Calculations on interstitial N adjacent to the Al vacancy in Cu2Al3 (P-3m1) (vacancy on the 1a Al site) with DFT-r2SCAN (remark: not checked against measurements; a lower pair with a displaced host atom isn't counted; only metastable, as the same atoms are lower as a pair) yield a formation energy relative to the most stable N site in the extreme Cu-rich limit, where a native defect has zero formation energy of 1.21 eV, a formation energy relative to the most stable N site in the extreme Al-rich limit, where a native defect has zero formation energy of 1.92 eV and a relative formation energy of N (most stable site = 0) at chemical potentials midway between the two limits of 1.52 eV.